r2SCAN+rVV10 predicts that the reaction Sn* + 4 F* + Hacnac(g) → Sn vacancy + SnF3(acnac)(g) + HF(g) (acnac = 4-iminopent-2-en-2-olate) at a top Sn atom (originally bonded to 6 F) on SnF₄(001) slab (lateral cell area of 1.65 nm²) (remark: this method missed its lab check on which materials etch) has a ΔE_overall per atom removed of 3.86 eV. PBEsol gives Co diffusion along the coincidence interface of Cu(111) with Al-terminated wurtzite AlN(0001) (13:9 heterointerface supercell, azimuthal angle 13.9°, misfit strain of -2.2% and -2.2% accommodated in AlN) (remark: the same calculation in r2SCAN missed its lab check; an idealized interface) a Co_Cu–V_Cu pair migration barrier along [1̄01] of 0.92 eV, a Co_Cu–V_Cu pair migration barrier along [12̄1] of 0.92 eV, a Co interstitial(cy) migration barrier along [1̄01] of 1.12 eV and a Co interstitial(cy) migration barrier along [12̄1] of 1.12 eV. DD-PBE0 on HSE06 geometries predicts that a Mo substitutional on Ga (MoGa) in β-Ga₂O₃ (#12) (charge 0, spin 3/2, on the Ga site with 6 O at a mean 2.00 Å, about Cs symmetry, nucleus: Ga with 4 O at 1.83 to 1.87 Å, 3.43 Å from the atom with the most spin, mean of 2 alike) (remark: the isotropic part lacks core polarization) has a Fermi contact term for ⁶⁹Ga of 13.1 MHz and a b(⁶⁹Ga) (axial hf term, A∥ = a + 2b) of 0.69 MHz. harmonic transition-state theory on r2SCAN+rVV10//rev-vdW-DF2 gives CNH(ads) → NH(ads) + C(ads) on Pt(111) (remark: the same calculation in rev-vdW-DF2 missed its lab check on barriers; the saddle has no imaginary mode on a rigid slab; a much lower path may exist) a decadic logarithm of the forward rate coefficient in s⁻¹ at 200 °C of -5.8, a decadic logarithm of the forward rate coefficient in s⁻¹ at 300 °C of -2.8, a decadic logarithm of the forward rate coefficient in s⁻¹ at 400 °C of -0.7 and a log10 kb (s⁻¹ per site, unit coverages) at 300 °C of -3.4.